According to DFT-PBEsol, the (100) surface of Mg2Cd2HgTe5 [Imm2] (9.2 Å film) has a calculated band gap of 1.64 eV.
At the HSE06+D3 level, TeOSe [P2$_1$/m] shows a calculated band gap of 2.14 eV.
At the DFT-HSE06 level, a (100)-oriented film of ordered Cd$_{0.6}$Zn$_{0.4}$S (~8 Å thick ({110} of the parent cubic lattice), outermost S replaced by O) shows a calculated band gap of 2.03 eV.
At the DFT-HSE06 level, ordered Sc$_2$Te$_{0.75}$Se$_{0.25}$ [Amm2] shows a calculated band gap of 0.00 eV.